DFT results

Formula & Space group & Case & Functional & Remark & Ionization energy [eV] \\
\hline
In4GaAs2Sb3 & Cm & (010) surface, 8.9 Å film & r²SCAN & - & 4.89 \\
silicon dioxide & - & slab model of the (001) surface, about 9 Å thick, with S for the outermost O & r²SCAN & - & 7.38 \\
hexagonal diamond elemental tin & P6$_3$/mmc & (10$\bar{1}$0)-oriented surface, 8.0 Å film, hydrogen-capped & GGA-PBEsol & - & 4.55 \\
GeSb2Se4 & R3m & sheet, 1 layer & rev-vdW-DF2 & doubtful & 5.81 \\